Computed values

When the (110) surface plane of GeNiSi in F-43m (7.9 Å film) is calculated with PBEsol, the E_vac − E_F is 4.75 eV.
We ran PBE on a neutral missing barium atom (v_Ba) in BaEuSi4 in P-3m1 (24-atom cell) (remark: doubtful) and found that its cell spin magnetic moment is 27.72 μ_B.
When a neutral missing tantalum atom (v_Ta) in TiTaAl2 in Pmmm (32-atom cell) is calculated with PBEsol, the electronic density of states near the Fermi level (within about 0.4 eV) is 0.683 states/eV per atom.
When the (11-20) surface plane of SrBiSbO6 in P312 (10.9 Å film) is calculated with PBEsol, the ionization energy is 7.06 eV.
When ordered InP0.5As0.5 in R-3m is calculated with PET-OMat-S (machine-learned potential), the volume is 22.5 A^3/atom.
We ran PBE on the (110) surface plane of ordered Sc0.8Ga0.2N in C2/m (5.9 Å film) and found that its electron affinity (EA) is 2.36 eV.
We ran PBE+D3(BJ) on a neutral missing tungsten atom (v_W) (site 1 of 3) in NbW3S8 in Pmm2 (24-atom cell, from the pure elements) and found that its formation energy is 6.40 eV.
We ran LDA on LuRu2Si2 in I4/mmm and found that its electronic density of states near the Fermi level (within about 0.4 eV) is 0.488 states/eV per atom.
When the (0001) surface plane of columbium carbide (NbC) in P63/mmc (11.1 Å film) is calculated with revPBE (remark: doubtful: it includes the strain energy of another functional's geometry), the surface energy σ is 1.64 J/m2. In experiments on NbC (Fm-3m), the mean surface energy is 2.35 J/m².
We ran r2SCAN on the (010) surface plane of LaAu in Cmcm (5.7 Å film) and found that its E_vac − E_F is 2.61 eV.
When Cu substituting for Mg in MgSiO3 in C2/m (1 in 6) is calculated with HSEsol, the calculated highest occupied to lowest unoccupied eigenvalue gap is 3.934 eV, the cell spin magnetic moment is 1 μ_B and the maximum site-projected spin moment is 0.709 μ_B.
When the (10-10) surface of wurtzite GaP in P63mc (6.6 Å film) is calculated with PBEsol, the surface energy σ is 0.74 J/m2. Measurements on GaP (zinc-blende, F-43m) find a surface energy of 1.9 J/m² ((110) face).